Er₂CuGe₄O₁₂ (space group P1̄, #2) by r2SCAN meta-GGA → effective valence band density of states (300 K) 2e+20 per cm³, VB1–VB2 splitting in the spin channel of the VBM 0.45 eV, splitting between the highest spin-up and highest spin-down valence states 0.20 eV
Cs₄PtP₂ (space group R3̄m, #166) by HSE06 hybrid DFT → maximum absolute site-projected moment within Pt spheres 0.51 μB, maximum absolute site-projected moment within P spheres 0.22 μB
Sr₃IrO₆ (space group R3̄, #148) by r2SCAN meta-GGA → magnetic moment per atom 0.00 μB/atom
Ca₇NbSi₂N₉ (space group P2₁/m, #11) by r2SCAN meta-GGA → bulk modulus divided by modulus of rigidity 1.62, longitudinal acoustic velocity 7.54 km s⁻¹, transverse acoustic velocity 4.39 km s⁻¹, average acoustic velocity 4.87 km s⁻¹, T_Debye 601 K, minimum lattice contribution to the thermal conductivity 1.6 W m⁻¹ K⁻¹
Cu₃MnO₆ (space group Cmmm, #65) by HSE06 hybrid DFT → calculated Eg^dir 1.09 eV
K₂Tl(HF₂)F₄ (space group P1̄, #2) by r2SCAN meta-GGA → electron effective mass m* 0.92 mₑ
NaAg₂GaF₆ (space group P2₁/c, #14) by r2SCAN meta-GGA → minimum Ga–F interatomic distance 1.89 Å, minimum Na–F interatomic distance 2.23 Å, minimum Ag–F interatomic distance 2.41 Å
Sc₂Co₃Al₉ (space group Cmcm, #63) by r2SCAN meta-GGA → V/N 14.6 A^3/atom
La3PdPt2Sn3 (space group P-62m) by r2SCAN meta-GGA → width of the hyperbolic frequency range 0.00 eV, mean ε2 over 800–2500 nm (interband only, no Drude term) 31
Li₂ZnF₄ (space group C2/m, #12) by r2SCAN meta-GGA → r2SCAN band gap before spin-orbit correction 5.85 eV
Sc₂NiPt (space group P4/mmm, #123) by r2SCAN meta-GGA → Drude plasma frequency 6.51 eV, rms electron group velocity at EF 6.71 ×10⁵ m/s, ρλ 8.10 ×10⁻¹⁶ Ω m², ħω_p,min 6.31 eV, ħω_p (max) 6.60 eV, product of resistivity and electron mean free path along the most favourable axis 8.05 ×10⁻¹⁶ Ω m²
SrCeTcN4 (space group P21/m) by r2SCAN meta-GGA → effective mass of holes in the b direction 6.5 mₑ, mh at 19° to [100] 16 mₑ, hole effective mass at 19° from the c* axis 45 mₑ
Mn₂Co₄Zn₃ (space group P3̄m1, #164) by r2SCAN meta-GGA → magnetic moment per atom 1.33 μB/atom
PtGeTe (space group Pca2₁, #29) by r2SCAN meta-GGA → distance to the convex hull 14 meV/atom, E_coh per atom 4.44 eV per atom, mass density 10.48 g/cc, heat of formation with spin-orbit effects included -0.473 eV per atom
CsRuIO₆ (space group P312, #149) by r2SCAN meta-GGA → electron effective mass m* 22.00 mₑ
MgZrAgSn (space group Pmmm) by r2SCAN meta-GGA → calculated band gap with SOC 0.00 eV
EuCd₂ (space group Imma, #74) by r2SCAN meta-GGA → Eu 5d partial density of states at the Fermi level per eV per Eu atom 0.86, Eu 4f partial density of states at the Fermi level per eV per Eu atom 0.43, Cd 4d partial density of states at the Fermi level per eV per Cd atom 0.005
Bi₄NiS₇ (space group C2/m, #12) by r2SCAN meta-GGA → minimum Ni–S interatomic distance 2.34 Å, minimum Bi–S interatomic distance 2.61 Å
Ir2S2BrCl (space group Pmm2) by r2SCAN + SOC → SOC-corrected r2SCAN band gap 0.43 eV
Ti₃C₂P (space group P6₃/mmc, #194) by r2SCAN meta-GGA → ħω_p (intraband, unscreened) 4.01 eV, lowest unscreened intraband plasma energy over electric-field directions 3.09 eV, lowest-energy plasmon 21.89 eV, solar absorptivity of the opaque material 47 %, luminous transmittance T_lum for a 10 nm thin film 21 %, width of the hyperbolic frequency range 0.09 eV
Nb2RhTe6 (space group C2/m) by r2SCAN+rVV10 → ħω_p (intraband, unscreened) 2.78 eV, lowest unscreened intraband plasma energy over electric-field directions 1.62 eV, lowest-energy plasmon 18.46 eV, solar absorptivity of the opaque material 54 %, luminous transmittance T_lum for a 10 nm thin film 37 %, width of the hyperbolic frequency range 0.00 eV
Cs₂Cd₂SnTe₄ (space group C2/m, #12) by r2SCAN+rVV10 → average QTAIM atomic volume of Cs 40.0 Å³, average QTAIM atomic volume of Cd 22.7 Å³, average QTAIM atomic volume of Sn 26.0 Å³, average QTAIM atomic volume of Te 46.3 Å³
Sr₃Pd₈Cu (space group R3m, #160) by r2SCAN meta-GGA → interband imaginary permittivity ε″ at 3 eV 9.8, interband imaginary permittivity ε″ at 5 eV 5.5
Ta₄GeC₂Sb (space group P6̄m2, #187) by r2SCAN meta-GGA → EFG tensor eigenvalue Vzz for Ge -10.3 ×10²¹ V/m², EFG asymmetry (Ge) 0.00, absolute value of eQV_zz/h at the germanium nucleus 48.8 MHz, highest nuclear quadrupole resonance frequency of germanium 8.13 MHz, EFG tensor eigenvalue Vzz for C -0.01 ×10²¹ V/m², EFG tensor eigenvalue Vzz for Sb -9.16 ×10²¹ V/m²
Sr2Pt4AgSn3 (space group P-4m2) by r2SCAN meta-GGA → 450 nm reflectance 46 %, 550 nm reflectance 52 %, 633 nm reflectance 56 %, 650 nm reflectance 58 %
PuRuAsH₂ (space group Cmcm, #63) by r2SCAN meta-GGA → interband imaginary permittivity ε″ at 0.5 eV 38, interband imaginary permittivity ε″ at 0.75 eV 26, interband imaginary permittivity ε″ at 1 eV 30, interband imaginary permittivity ε″ at 1.25 eV 26, interband imaginary permittivity ε″ at 1.5 eV 18, interband imaginary permittivity ε″ at 2 eV 15
CaPt12B6 (space group R-3m) by r2SCAN meta-GGA → interband imaginary permittivity ε″ at 3 eV 11, interband imaginary permittivity ε″ at 5 eV 6.2
Sr₂YbS₃ (space group P3̄m1, #164) by r2SCAN+rVV10 → Sr 4d partial density of states at the Fermi level per eV per Sr atom 0.018, Yb 5d partial density of states at the Fermi level per eV per Yb atom 0.018, Yb 4f partial density of states at the Fermi level per eV per Yb atom 2.42, S 3p partial density of states at the Fermi level per eV per S atom 0.007
C₆H₁₂Li₂O₁₂S₂ (space group P1̄, #2) by r2SCAN+rVV10 shifted to the HSE06 gap → E_onset (direct absorption, α = 1/μm) 4.37 eV, calculated energy difference ΔE (absorption onset minus band gap) 0.07 eV, E_onset (direct absorption, α = 10/μm) 4.37 eV, 589 nm absorption coefficient due to k-conserving transitions 0.00 per μm, limiting efficiency of a 0.5-micrometre-thick solar cell based on the direct absorption spectrum 0.0 %
NiAu₃ (space group I4/mmm, #139) by r2SCAN meta-GGA → average QTAIM atomic volume of Ni 11.4 Å³, average QTAIM atomic volume of Au 17.3 Å³
CsF3 (space group R-3m) by r2SCAN meta-GGA → m*_DOS (electrons) 25 mₑ, CB effective density of states at room temperature 3.2e+21 per cm³, mh* 10 mₑ, hole density-of-states effective mass 31 mₑ, effective valence band density of states (300 K) 4.4e+21 per cm³, splitting of the top two valence bands 0.00 eV
Ca₃Pd₄Ge₂ (space group C2/m, #12) by r2SCAN meta-GGA → average QTAIM charge of Ca 1.40 e, average QTAIM charge of Pd -0.90 e, average QTAIM charge of Ge -0.31 e